Calculated properties

double perovskite LiBa2ReO6 in Fm-3m / r2SCAN+rVV10 / D_calc 7.10 g cm⁻³ / energy relative to competing phases -100 meV/atom / atomisation energy per atom 5.77 eV per atom
L10 MnNi in P4/mmm, (101)-oriented surface / GGA-PBE / WF 4.90 eV
Ba-Co-Al compound BaCo2Al9 in P6/mmm, hydrogen in an interstitial position / r²SCAN / binding energy of an extra hydrogen atom to the host lattice -0.01 eV / ΔV_rel(H_i) 2.2 Å^3 / change in total magnetic moment of the cell on adding one H atom 0.00 μB
Sc4O5S in P-3m1 / HSE / calculated Eg (direct) 3.99 eV
zirconium nickel hydride ZrNiH in Cmcm / r2SCAN+rVV10 / heat of formation -0.47 eV per atom
La3AsS3 in P222_1 / r2SCAN+rVV10 / calculated Eg (direct) 0.64 eV
K(PF6)Kr2 in Fm-3m / HSE / calculated Eg (direct) 8.92 eV
Ba-La-Al compound BaLaAl6 in P4/nmm / r²SCAN / volume 23.9 A^3/atom
Pr4Ir6Ge10H in P1, no spin / r²SCAN (remark: 4f levels left out) / calculated electronic band gap 0.00 eV
lead cadmium bromide PbCdBr3 in P-3m1, (0001)-oriented surface / r2SCAN+rVV10 / specific surface energy 0.10 J/m²
GaAs with 47% AlAs, doped with 10^18.4 cm⁻³ Be, grown at 450 °C with anion share 0.55 / r2SCAN / log₁₀(p/cm⁻³) 18.26 / acceptor energy level 0.0379 eV / thermodynamic supersaturation -0.302 eV
rubidium uranium oxide Rb2U2O7 in P2_1/c / r²SCAN / calculated electronic band gap 2.09 eV